{"formula": "rhombohedral In₃GaAs₃Sb", "sg": "#160", "case": "neutral point defect V_Ga, 32-atom cell, from the pure elements", "xc": "MS-PBEl", "remark": "doubtful: it includes the strain energy of another functional's geometry", "formation enthalpy [eV]": 2.38}
{"formula": "Pt5SSe9", "sg": "P3m1", "case": "neutral Se vacancy (site 7 of 9), 45-atom cell, from the pure elements", "xc": "optB88-vdW", "remark": "doubtful: it includes the strain energy of another functional's geometry", "formation enthalpy [eV]": 1.67}
{"formula": "monoclinic cadmium mercury zinc sulfide Cd₃Hg₄ZnS₈", "sg": "#6", "case": "neutral point defect V_S (site 4 of 8), 32-atom cell, from the pure elements", "xc": "SOGGA", "remark": "doubtful: it includes the strain energy of another functional's geometry", "formation enthalpy [eV]": 1.77}
{"formula": "cubic Fr₂AgSbCl₆", "sg": "#225", "case": "neutral point defect Clᵢ, 30-atom cell, from the pure elements", "xc": "GGA-PBEsol", "formation enthalpy [eV]": 1.46}
{"formula": "rhombohedral yttrium scandium indium nitride Y₂Sc₂In₃N₇", "sg": "#160", "case": "neutral point defect Sc_Y (site 1 of 2), 42-atom cell, from the pure elements", "xc": "WC", "remark": "doubtful: it includes the strain energy of another functional's geometry", "formation enthalpy [eV]": -0.34}
{"formula": "monoclinic Cd₇SnS₂Se₆", "sg": "#8", "case": "neutral point defect V_Cd (site 6 of 7), 32-atom cell, from the pure elements", "xc": "r2SCAN+SOC", "remark": "doubtful: it includes the strain energy of another functional's geometry", "formation enthalpy [eV]": 1.49}
{"formula": "hexagonal Sr-Ca-Pd-In compound SrCaPd₄In₂", "sg": "#187", "case": "neutral point defect In_Ca, 32-atom cell, from the pure elements", "xc": "HSE", "remark": "doubtful: it includes the strain energy of another functional's geometry", "formation enthalpy [eV]": 0.94}
{"formula": "triclinic titanium tin platinum selenide TiSn₂PtSe₈", "sg": "#1", "case": "neutral point defect Sn_Se (site 3 of 8), 24-atom cell, from the pure elements", "xc": "rVV10", "formation enthalpy [eV]": 0.38}
{"formula": "tetragonal hafnium titanium carbide HfTi₂C₃", "sg": "#139", "case": "neutral point defect V_Hf, 30-atom cell, from the pure elements", "xc": "PET-OMAD-S (machine-learned potential)", "formation enthalpy [eV]": 9.33}
{"formula": "monoclinic PtSTe", "sg": "#12", "case": "neutral point defect S_Te, 36-atom cell, from the pure elements", "xc": "PET-OMat-S (machine-learned potential)", "remark": "doubtful: it includes the strain energy of another functional's geometry", "formation enthalpy [eV]": 0.08}
{"formula": "trigonal Zn₈S₄Se₃Te", "sg": "#156", "case": "neutral point defect V_Se (site 2 of 3), 48-atom cell, from the pure elements", "xc": "SOGGA", "remark": "doubtful: it includes the strain energy of another functional's geometry", "formation enthalpy [eV]": 3.81}
{"formula": "tetragonal scandium rhodium nickel boride ScRh₂NiB", "sg": "#123", "case": "neutral point defect V_Sc, 30-atom cell, from the pure elements", "xc": "r²SCAN", "formation enthalpy [eV]": 5.54}
{"formula": "Ta2NbV3N6", "sg": "P-6", "case": "neutral V vacancy (3-fold site), 36-atom cell, from the pure elements", "xc": "HSE", "remark": "doubtful: it includes the strain energy of another functional's geometry", "formation enthalpy [eV]": 4.86}
{"formula": "trigonal titanium vanadium molybdenum nitride TiV₂MoN₄", "sg": "#156", "case": "neutral point defect v_N (next to 3 Mo and 3 V), 32-atom cell, from the pure elements", "xc": "PET-OMat-S (machine-learned potential)", "formation enthalpy [eV]": 2.19}
{"formula": "tetragonal lanthanum manganese iridium silicide La₂MnIr₃Si₄", "sg": "#115", "case": "neutral point defect V_Ir (4-fold site), 30-atom cell, from the pure elements", "xc": "HSE", "remark": "doubtful: it includes the strain energy of another functional's geometry", "formation enthalpy [eV]": 2.49}
{"formula": "tetragonal zirconium gallium selenide ZrGaSe", "sg": "#129", "case": "neutral point defect Ga_Zr, 24-atom cell, from the pure elements", "xc": "HSE", "remark": "doubtful: it includes the strain energy of another functional's geometry", "formation enthalpy [eV]": 3.50}
{"formula": "monoclinic Pb₆Cd₂SeTe₇", "sg": "#6", "case": "neutral point defect V_Cd (next to 6 Te), 32-atom cell, from the pure elements", "xc": "SevenNet-0 (machine-learned potential)", "formation enthalpy [eV]": 0.71}
{"formula": "rhombohedral In₈P₇Sb", "sg": "#160", "case": "neutral point defect Sb_P (site 2 of 7), 48-atom cell, from the pure elements", "xc": "MACE-MPA-0+D3(BJ) (machine-learned potential)", "formation enthalpy [eV]": 0.39}
{"formula": "hexagonal MgCo₆SbAs₃", "sg": "#187", "case": "neutral point defect V_Co (4-fold site), 33-atom cell, from the pure elements", "xc": "r²SCAN", "formation enthalpy [eV]": -0.14}
{"formula": "Cu5AlP", "sg": "P4/mmm", "case": "neutral H interstitial, 28-atom cell, from the pure elements", "xc": "r2SCAN+D3(BJ)-ATM", "formation enthalpy [eV]": 0.44}
{"formula": "rhombohedral PtNi₃GeSi₃", "sg": "#146", "case": "neutral point defect V_Si, 32-atom cell, from the pure elements", "xc": "HSE", "remark": "doubtful: it includes the strain energy of another functional's geometry", "formation enthalpy [eV]": -1.26}
{"formula": "rhombohedral gallium aluminum antimonide Ga₅Al₂Sb₇", "sg": "#160", "case": "neutral point defect V_Ga (site 4 of 5), 42-atom cell, from the pure elements", "xc": "r2SCAN+rVV10", "remark": "doubtful", "formation enthalpy [eV]": 2.45}
{"formula": "rhombohedral Ba-Mg-Ag-Zn compound BaMg₂Ag₄Zn", "sg": "#166", "case": "neutral point defect Mg_Ba, 32-atom cell, from the pure elements", "xc": "r2SCAN+SOC", "remark": "doubtful: it includes the strain energy of another functional's geometry", "formation enthalpy [eV]": 1.60}
{"formula": "tetragonal Ti-Ni-Zn compound TiNi₆Zn", "sg": "#123", "case": "neutral point defect V_Zn, 32-atom cell, from the pure elements", "xc": "PET-OMat-S (machine-learned potential)", "formation enthalpy [eV]": 2.43}
{"formula": "orthorhombic beryllium zinc sulfide BeZnS₂", "sg": "#33", "case": "neutral point defect V_Zn, 32-atom cell, from the pure elements", "xc": "HSE", "remark": "doubtful: it includes the strain energy of another functional's geometry", "formation enthalpy [eV]": 5.27}
{"formula": "hexagonal Zr₂Br₃Cl₃", "sg": "#189", "case": "neutral point defect V_Zr, 24-atom cell, from the pure elements", "xc": "DFT-LDA", "remark": "doubtful: it includes the strain energy of another functional's geometry", "formation enthalpy [eV]": 1.64}
{"formula": "triclinic bismuth sulfide Bi₂S₃", "sg": "#2", "case": "neutral point defect V_Bi (site 1 of 3), 30-atom cell, Bi-rich", "xc": "OFR2", "remark": "doubtful: it includes the strain energy of another functional's geometry", "formation enthalpy [eV]": 2.85}
{"formula": "tetragonal manganese nickel arsenide MnNi₁₄As", "sg": "#123", "case": "neutral point defect V_Ni (site 1 of 5), 32-atom cell, from the pure elements", "xc": "PET-OMat-S (machine-learned potential)", "formation enthalpy [eV]": 1.41}
{"formula": "Pb3CdSSe3", "sg": "P1", "case": "neutral H interstitial, 32-atom cell, from the pure elements", "xc": "DFT-LDA", "remark": "doubtful: it includes the strain energy of another functional's geometry", "formation enthalpy [eV]": 0.72}
{"formula": "rhombohedral francium ruthenium fluoride FrRuF₆", "sg": "#166", "case": "neutral point defect V_F, 24-atom cell, from the pure elements", "xc": "HSE", "formation enthalpy [eV]": 3.29}
{"formula": "HfTiSe2Te2", "sg": "P-3m1", "case": "neutral Te vacancy, 54-atom cell, from the pure elements", "xc": "MS1", "remark": "doubtful: it includes the strain energy of another functional's geometry", "formation enthalpy [eV]": 2.47}
{"formula": "trigonal potassium sodium rhodium hydride K₂NaRhH₆", "sg": "#164", "case": "neutral point defect Kᵢ, 30-atom cell, from the pure elements", "xc": "MS-PBEl", "remark": "doubtful: it includes the strain energy of another functional's geometry", "formation enthalpy [eV]": 1.97}